Computed values

Task: estimate the DFT-PBE result for Si_As in CuAu-ordered InAlAs₂ (12.5% Si substitution).
Answer: lattice constant a 4.175 Å, lattice parameter c 6.021 Å, mean dopant-site bond length (CN = 4) 2.532 Å and volumetric strain based on volume per atom -0.138 %

Task: estimate the DFT-PBE result for the (110) surface of AlN (F-43m) (9.3 Å film) (remark: doubtful: it includes the strain energy of another functional's geometry).
Answer: E_surf 2.30 J m⁻²